| Formula | Space group | System | Method | Result |
|---|---|---|---|---|
| ScPtAs | F-43m | no spin | r2SCAN | density 9.08 g/cc; cohesive energy per atom 5.45 eV/atom; electronic DOS g(EF) 0.00 per eV per atom |
| monoclinic Ag2ZnSiS4 | Pc | - | r2SCAN | total magnetic moment per atom 0.00 μB/atom |
| orthorhombic BeCO3 | C2221 | - | r²SCAN0 | total magnetic moment per atom 0.00 μB/atom |
| tetragonal AcZn2Si2 | I4/mmm | - | r²SCAN+rVV10 | bulk modulus B0 85 GPa |
| tetragonal CuHgO2 | I41/a | - | a study of an altermagnet's splitting in HSE06 (with r²SCAN's k-mesh correction) | mean altermagnetic spin-splitting energy calculated with the HSE06 hybrid functional 0.090 eV |
| Cs2Cu3ZrF12 | P21/m | - | r2SCAN | density 4.54 g/cc; energy above the lowest-energy combination of other phases -1 meV atom⁻¹; cohesive energy per atom 4.39 eV/atom |
| monoclinic NaMnCl4 | P21/c | - | r²SCAN+U+rVV10 | total magnetic moment per atom 0.67 μB/atom |
| cubic OsBe2 | Fd-3m | - | r2SCAN | density 12.06 g/cc; energy above the lowest-energy combination of other phases 38 meV atom⁻¹; cohesive energy per atom 5.53 eV/atom; electronic DOS g(EF) 0.47 per eV per atom |